First-principles data

According to TASK on r²SCAN geometries, Zn₂SnO₄ (P₄₁₂₂) containing 7.7×10²⁰ cm⁻³ substitutional Ti on Zn sites (3.12% site fraction) (neutral dopants periodically arranged on sites with 6-fold oxygen coordination, undoped lattice constants from r2SCAN, SOC omitted) (remark: not checked against measurements) has a Fermi level above the conduction band edge (undoped host with as many electrons in jellium) of 0.893 eV.

According to r2SCAN meta-GGA, bulk AlAs (F-43m) in which Te substitutes for 6.25% of the As (N_Te = 1.4×10²¹ cm⁻³) (without spin-orbit coupling, periodic arrangement of neutral dopant atoms, undoped bulk r2SCAN cell dimensions) (remark: not checked against measurements) has a Fermi level above the conduction band edge of 0.469 eV.

At the HSE06 on r²SCAN geometries level, hexagonal wurtzite CdSe (P6₃mc) containing 4.9×10²⁰ Br per cm³ on Se sites, 2.78% of them (neutral dopants in a periodic supercell, lattice constants fixed at the undoped r2SCAN+rVV10 values, without SOC) (remark: not checked against measurements) shows a Fermi level above the conduction band edge (undoped host with as many electrons in jellium) of 1.124 eV.

At the HSE06 on r²SCAN geometries level, GaN:Hf (P63mc, [Hf] = 2.7×10²¹ cm⁻³, 6.25% of Ga sites) (without spin-orbit coupling, periodic arrangement of neutral dopant atoms, undoped bulk r2SCAN cell dimensions) (remark: not checked against measurements) shows a Fermi level above the conduction band edge (undoped host with as many electrons in jellium) of 1.992 eV.

At the LAK on r²SCAN+rVV10 geometries level, γ-InSe (R3m) with 3.12 % of the Se atoms substituted by Br, i.e. 5.3×10²⁰ Br per cm³ (layered bulk crystal, neutral dopants repeated periodically, site touching 3 In in the upper half of its layer along z, lattice constants of the undoped crystal (r2SCAN+rVV10), site symmetry 3m, SOC excluded) (remark: not checked against measurements; another form is close in energy, and other methods may prefer it) shows a Fermi level above the conduction band edge (undoped host with as many electrons in rigid bands) of 0.649 eV and a density of states at the Fermi level (undoped host with as many electrons in rigid bands) of 5.2e+21 per eV per cm³.

According to TASK on r²SCAN geometries, heavily Si-doped GaAlAs₂ (P-4m2) with 3.12% substitution on the Ga sublattice (3.4×10²⁰ cm⁻³) (ordered alloy, periodic dopants in charge state q = 0, undoped lattice parameters from r2SCAN, w/o SOC) (remark: not checked against measurements; the band is ill-defined at some k-points; the sampled k-points may miss some valleys) has a Fermi level above the conduction band edge of 0.344 eV.

At the LAK on r²SCAN geometries level, bulk AlAs (F-43m) in which S substitutes for 6.25% of the As (N_S = 1.4×10²¹ cm⁻³) (without spin-orbit coupling, periodic arrangement of neutral dopant atoms, undoped bulk r2SCAN cell dimensions) (remark: not checked against measurements) shows a Fermi level above the conduction band edge (undoped host with as many electrons in rigid bands) of 0.445 eV and a density of states at the Fermi level (undoped host with as many electrons in rigid bands) of 5.6e+21 per eV per cm³.

At the LAK on r²SCAN geometries level, tungsten-doped anatase TiO₂ (I41/amd), 3.12% Ti-site substitution, 9.1×10²⁰ cm⁻³ (without spin-orbit coupling, periodic arrangement of neutral dopant atoms, undoped bulk r2SCAN cell dimensions) (remark: not checked against measurements) shows a Fermi level above the conduction band edge (undoped host with as many electrons in jellium) of 0.438 eV.

According to HSE06 on r²SCAN geometries, Zn2SnO4 (P4122) with H on 3.12% of the O sites (1.5×10²¹ cm⁻³) (periodic array of neutral dopants, site beside 3 Zn and 1 Sn, at the undoped r2SCAN lattice, site symmetry 1, no spin-orbit coupling) (remark: not checked against measurements) has a Fermi level above the conduction band edge (undoped host with as many electrons in jellium) of 1.439 eV.

At the HSE06 on r²SCAN geometries level, bulk BP (F-43m) in which Sn substitutes for 3.12% of the B (N_Sn = 1.3×10²¹ cm⁻³) (without spin-orbit coupling, periodic arrangement of neutral dopant atoms, undoped bulk r2SCAN cell dimensions) (remark: not checked against measurements) shows a Fermi level above the conduction band edge (undoped host with as many electrons in rigid bands) of 0.310 eV and a density of states at the Fermi level (undoped host with as many electrons in rigid bands) of 6.9e+21 per eV per cm³.

According to TASK on r²SCAN geometries, MgZnO₂, Pmc2₁ phase, with 6.25% of Zn replaced by Ce (1.3 × 10^21 cm^-3) (ordered alloy, periodic dopants in charge state q = 0, undoped lattice parameters from r2SCAN, w/o SOC) (remark: not checked against measurements) has a Fermi level above the conduction band edge (undoped host with as many electrons in rigid bands) of 1.021 eV and a density of states at the Fermi level (undoped host with as many electrons in rigid bands) of 2.3e+21 per eV per cm³.

According to r2SCAN meta-GGA, Si3Ge (P-4m2) with Bi on 3.12% of the Ge sites (3.8×10²⁰ cm⁻³) (ordered alloy, periodic array of neutral dopants, at the undoped r2SCAN lattice, no spin-orbit coupling) (remark: not checked against measurements; the Fermi level is uncertain; the sampled k-points may miss some valleys) has a Fermi level above the conduction band edge of 0.327 eV.

At the HSE06 on r²SCAN geometries level, MgZnO2 (Pmc21) with Mo on 6.25% of the Mg sites (1.3×10²¹ cm⁻³) (ordered alloy, periodic array of neutral dopants, at the undoped r2SCAN lattice, site symmetry 1, no spin-orbit coupling) (remark: not checked against measurements; another form is close in energy, and other methods may prefer it) shows a Fermi level above the conduction band edge (undoped host with as many electrons in jellium) of 1.144 eV.

At the HSE06 on r²SCAN geometries level, ZnO (P63mc) with P on 6.25% of the Zn sites (2.6×10²¹ cm⁻³) (periodic array of neutral dopants, at the undoped r2SCAN lattice, site symmetry m, no spin-orbit coupling) (remark: not checked against measurements; the Fermi level is uncertain) shows a Fermi level above the conduction band edge of 1.371 eV.

According to r2SCAN meta-GGA, GaSb (F-43m) with Se replacing 1.56% of the Sb atoms (2.7×10²⁰ cm⁻³) (neutral dopants in a periodic supercell, lattice constants fixed at the undoped r2SCAN+rVV10 values, without SOC) (remark: not checked against measurements; the sampled k-points may miss some valleys) has a Fermi level above the conduction band edge of 0.614 eV.

According to TASK on r²SCAN geometries, GaAlAs₂ (space group P-4m2) with 12.5% of the Al atoms replaced by Si (1.4×10²¹ cm⁻³) (ordered alloy, periodic dopants in charge state q = 0, undoped lattice parameters from r2SCAN, w/o SOC) (remark: not checked against measurements; the sampled k-points may miss some valleys) has a Fermi level above the conduction band edge (undoped host with as many electrons in jellium) of 0.587 eV.

At the r2SCAN meta-GGA level, BP (F-43m) with Sn replacing 1.56% of the B atoms (6.7×10²⁰ cm⁻³) (without spin-orbit coupling, periodic arrangement of neutral dopant atoms, undoped bulk r2SCAN cell dimensions) (remark: not checked against measurements) shows a Fermi level above the conduction band edge of 0.174 eV.

At the LAK on r²SCAN geometries level, BAs (F-43m) with Te on 3.12% of the As sites (1.1×10²¹ cm⁻³) (periodic array of neutral dopants, at the undoped r2SCAN lattice, no spin-orbit coupling) (remark: not checked against measurements) shows a Fermi level above the conduction band edge of 0.284 eV.

According to r2SCAN meta-GGA, the Ia-3 phase of In₂O₃ with bromine incorporated at 1.04% of its oxygen sites (4.8×10²⁰ dopants per cm³) (without spin-orbit coupling, periodic arrangement of neutral dopant atoms, undoped bulk r2SCAN cell dimensions) (remark: not checked against measurements) has a Fermi level above the conduction band edge (undoped host with as many electrons in jellium) of 0.846 eV.

According to LAK on r²SCAN geometries, In₂O₃:Br (Ia-3, 4.17% of O sites, [Br] = 1.9×10²¹ cm⁻³) (without spin-orbit coupling, periodic arrangement of neutral dopant atoms, undoped bulk r2SCAN cell dimensions) (remark: not checked against measurements) has a Fermi level above the conduction band edge of 1.635 eV.

According to r2SCAN meta-GGA, InSb (F-43m) with Te on 3.12% of the Sb sites (4.5×10²⁰ cm⁻³) (periodic array of neutral dopants, at the undoped r2SCAN+rVV10 lattice, no spin-orbit coupling) (remark: not checked against measurements; the sampled k-points may miss some valleys) has a Fermi level above the conduction band edge (undoped host with as many electrons in jellium) of 0.938 eV.

At the HSE06 on r²SCAN geometries level, GaP (F-43m) with Sn replacing 3.12% of the Ga atoms (7.7×10²⁰ cm⁻³) (without spin-orbit coupling, periodic arrangement of neutral dopant atoms, undoped bulk r2SCAN cell dimensions) (remark: not checked against measurements; the sampled k-points may miss some valleys) shows a Fermi level above the conduction band edge (undoped host with as many electrons in jellium) of 0.232 eV.

According to LAK on r²SCAN+rVV10 geometries, HfS₂(P-3m1):Br_S 5.56%, 1.7×10²¹ cm⁻³ (non-SOC calculation, bulk layered phase, ordered array of charge-neutral dopants, undoped lattice constants from r2SCAN+rVV10) (remark: not checked against measurements) has a Fermi level above the conduction band edge (undoped host with as many electrons in rigid bands) of 0.179 eV and a density of states at the Fermi level (undoped host with as many electrons in rigid bands) of 1.6e+22 per eV per cm³.

At the LAK on r²SCAN geometries level, ZnO:Ce (P63mc, [Ce] = 1.2×10²¹ cm⁻³, 2.78% of Zn sites) (neutral dopant superlattice, lattice fixed at the undoped r2SCAN value, Cs site, without SOC) (remark: not checked against measurements; another form is close in energy, and other methods may prefer it) shows a Fermi level above the conduction band edge (undoped host with as many electrons in rigid bands) of 1.181 eV and a density of states at the Fermi level (undoped host with as many electrons in rigid bands) of 2e+21 per eV per cm³.